According to DFT (r2SCAN), tetragonal HfVAl2 (P4/mmm, no. 123) has a R(450 nm) of 52 %, a R(550 nm) of 53 %, a R(633 nm) of 55 % and a R(650 nm) of 54 %.
At the DFT (r2SCAN) level, 193Ir Mössbauer spectroscopy of monoclinic YIrO5 (C2/c, no. 15) shows an isomer shift (IS) at the Ir site relative to Ir metal of 1.65 mm/s.
At the DFT (r2SCAN) level, BaCu2Al (R-3m) (remark: metallic, and in good metals electrons carry most of the heat) shows a Wiedemann–Franz estimate of κ_e at T = 300 K of 42 W m⁻¹ K⁻¹, a bulk/shear modulus ratio of 2.35, a longitudinal sound velocity v_L of 4.01 km s⁻¹, a speed of sound (transverse waves) of 2.09 km s⁻¹, a mean sound speed of 2.34 km s⁻¹, a θ_D of 245 K and a κ_min of 0.56 W m⁻¹ K⁻¹.
At the r²SCAN+rVV10 level, orthorhombic Rb2AuTaS4 (Fddd, no. 70) shows an EFG V_zz (Rb) of 3.37 ×10²¹ V/m², an EFG asymmetry parameter η at the Rb site of 0.95, a Rb quadrupolar coupling magnitude of 10.9 MHz, a max. NQR freq. (Rb) of 6.20 MHz, an EFG V_zz (Ta) of -5.07 ×10²¹ V/m² and an EFG asymmetry parameter η at the Ta site of 0.78.
According to DFT (r2SCAN), YRu4As12 (Im-3) has a closest Ru–As contact distance of 2.45 Å and a closest Y–As contact distance of 3.23 Å.
At the DFT (r2SCAN) level, orthorhombic barium tetraborate (Pmn21, no. 31) shows an elastic tensor component C44 of 114 GPa, an elastic tensor component C55 of 141 GPa and an elastic tensor component C66 of 146 GPa.
At the r²SCAN+U level, trigonal Ba2Fe2AlF11 (P32, no. 145) shows a per-atom electron population of the occupied Ba(5p) states of 6.0, a centre of gravity of the occupied Ba 5p states with respect to the top of the valence band of -11.82 eV, a per-atom electron population of the occupied Fe(3d) states of 6.1, a centre of gravity of the occupied Fe 3d states with respect to the top of the valence band of -3.32 eV, a per-atom electron population of the occupied Al(3p) states of 0.5 and a centre of gravity of the occupied Al 3p states with respect to the top of the valence band of -6.53 eV.
At the r²SCAN+rVV10 level, orthorhombic Ba2UTiTe7 (Pnma, no. 62) shows a μ_U of 2.31 μB and a μ_Ti of 0.27 μB.